{"compound": "ZrNiGa2", "space_group": "I4mm", "method": "r2SCAN meta-GGA", "electron occupation of the 4d subshell per zirconium atom": 3.1, "centroid of the occupied Zr 4d PDOS (EF = 0) [eV]": -2.72, "electron occupation of the 3d subshell per nickel atom": 8.8, "centroid of the occupied Ni 3d PDOS (EF = 0) [eV]": -2.50, "electron occupation of the 4s subshell per gallium atom": 1.1, "centroid of the occupied Ga 4s PDOS (EF = 0) [eV]": -7.32}
{"compound": "ZrAgIn", "space_group": "P6̄m2, #187", "method": "r2SCAN meta-GGA", "electron occupation of the 5p subshell per indium atom": 2.7, "centroid of the occupied In 5p PDOS (EF = 0) [eV]": -2.55}
{"compound": "AgTe3", "space_group": "I4/mmm", "method": "r2SCAN+rVV10", "electron occupation of the 4d subshell per silver atom": 9.9, "centroid of the occupied Ag 4d PDOS (EF = 0) [eV]": -4.36, "electron occupation of the 5s subshell per tellurium atom": 1.9, "centroid of the occupied Te 5s PDOS (EF = 0) [eV]": -11.65, "electron occupation of the 5p subshell per tellurium atom": 4.2, "centroid of the occupied Te 5p PDOS (EF = 0) [eV]": -3.42}
{"compound": "Hf4SnC2Bi", "space_group": "P-6m2", "method": "r2SCAN meta-GGA", "electron occupation of the 5d subshell per hafnium atom": 3.0, "electron occupation of the 5s subshell per tin atom": 1.4, "centroid of the occupied Sn 5s PDOS (EF = 0) [eV]": -7.79, "electron occupation of the 5p subshell per tin atom": 2.8, "centroid of the occupied Sn 5p PDOS (EF = 0) [eV]": -3.23, "electron occupation of the 2p subshell per carbon atom": 3.3}